{"formula": "Ni4Hf9Ge", "sg": "P63/mmc", "xc": "r2SCAN meta-GGA", "E_form [eV per atom]": -0.21}
{"formula": "Mg2Ru5Sn2Sb", "sg": "C2/m", "xc": "r2SCAN meta-GGA", "E_form [eV per atom]": -0.17}
{"formula": "Al2Be3C3", "sg": "P63/mmc", "xc": "DFT (PBE)", "E_form [eV per atom]": -0.08}
{"formula": "AgKRb2H5", "sg": "I4/mcm", "xc": "r2SCAN meta-GGA", "E_form [eV per atom]": -0.06}
{"formula": "Al2SrSe4", "sg": "Cccm", "xc": "r²SCAN+rVV10", "E_form [eV per atom]": -1.47}
{"formula": "Bi3O4Cl", "sg": "P4/mmm", "xc": "r2SCAN meta-GGA", "E_form [eV per atom]": -1.35}
{"formula": "Mn2MgLiS4", "sg": "P1", "xc": "r2SCAN meta-GGA", "E_form [eV per atom]": -1.19}
{"formula": "ordered W0.5Mo0.5Si2N4", "sg": "P-6m2", "xc": "r²SCAN+rVV10", "E_form [eV per atom]": -1.17}
{"formula": "lithium trifluoroberyllate", "sg": "P212121", "xc": "DFT (PBE)", "E_form [eV per atom]": -3.13, "experimental value": "LiBeF3 (phase not stated): formation enthalpy = -394.8 kcal/mol (298 K)"}
{"formula": "AlAgP2Se6", "sg": "P2/c", "xc": "r²SCAN+rVV10", "E_form [eV per atom]": -0.37}
{"formula": "InLu3C", "sg": "Pm-3m", "xc": "r2SCAN meta-GGA", "E_form [eV per atom]": -0.71}
{"formula": "Cr2SI2", "sg": "Fddd", "xc": "r²SCAN+rVV10", "E_form [eV per atom]": -0.63}